Simulation summary

1. C₂H₆NiO₆ in P2₁/c: r²SCAN+U+rVV10 B/G 2.32, longitudinal sound velocity 4.99 km s⁻¹, transverse elastic wave velocity v_t 2.61 km s⁻¹, average speed of sound 2.92 km s⁻¹, Debye temperature 419 K, minimum lattice thermal conductivity 1.3 W m-1 K-1